Calculated properties

DFT-r2SCAN run on a-InGaZnO₄ at a low density of 4.75 g/cm³, Zn atom (bonded to 4 O; to 5 O without the defect; 2.53 Å from the defect) at an O vacancy (charge +2; the missing O was bonded to 1 In, 1 Ga and 1 Zn; nearest metals Ga at 2.1 Å, In at 2.5 Å, Zn at 2.5 Å, In at 3.3 Å and Ga at 3.4 Å) (remark: not checked against measurements; a learned potential made the glass; without the cell's charged background, about 0.2 eV higher per unit of positive charge; with the core hole its sign may differ) finished: initial-state ΔBE(Zn 1s) vs. the Zn mean in the defect-free film = 0.23 eV, initial-state Zn 1s core-level binding energy shift relative to the same atom in the defect-free structure = 0.51 eV
DFT-r2SCAN run on amorphous In-Ga-Zn oxide (In:Ga:Zn = 1:1:4), Zn atom (bonded to 4 O; 3.80 Å from the defect) at an O vacancy holding one H (charge -1; as H on metal; the missing O was bonded to 1 Ga and 2 Zn; nearest metals Ga at 1.9 Å, Zn at 2.0 Å, Zn at 2.5 Å, Zn at 3.5 Å and Zn at 3.6 Å) (remark: not checked against measurements; a learned potential made the glass; metals trap two of the electrons, and in HSE06 such forms are almost never as stable as charge +1; includes a lasting rearrangement of the glass; without the cell's charged background, about 0.2 eV higher per unit of positive charge; with the core hole its sign may differ) finished: initial-state ΔBE(Zn 1s) vs. the Zn mean in the defect-free film = 0.24 eV, initial-state Zn 1s core-level binding energy shift relative to the same atom in the defect-free structure = -0.02 eV
DFT-r2SCAN run on amorphous In-Zn oxide (In:Zn = 1:3), Zn atom (bonded to 4 O; 3.09 Å from the defect) at interstitial H (charge +1; as a hydroxyl; nearest metals Zn at 2.3 Å, In at 2.7 Å, Zn at 2.7 Å, Zn at 2.8 Å and In at 2.8 Å) (remark: not checked against measurements; a learned potential made the glass; without the cell's charged background, about 0.2 eV higher per unit of positive charge; with the core hole its sign may differ) finished: initial-state ΔBE(Zn 1s) vs. the Zn mean in the defect-free film = -0.29 eV, initial-state Zn 1s core-level binding energy shift relative to the same atom in the defect-free structure = 0.07 eV
DFT-r2SCAN run on amorphous multicomponent oxide with In, Ga and Zn cations in a mole ratio of 1:1:2, Zn atom (bonded to 4 O; 3.44 Å from the defect) at an O vacancy (charge 0; the missing O was bonded to 2 Ga and 1 Zn; nearest metals Ga at 1.5 Å, Ga at 1.8 Å, Ga at 3.2 Å, Zn at 3.3 Å and Zn at 3.4 Å) (remark: not checked against measurements; a learned potential made the glass; includes a lasting rearrangement of the glass; with the core hole its sign may differ) finished: initial-state ΔBE(Zn 1s) vs. the Zn mean in the defect-free film = -0.22 eV, initial-state Zn 1s core-level binding energy shift relative to the same atom in the defect-free structure = -0.01 eV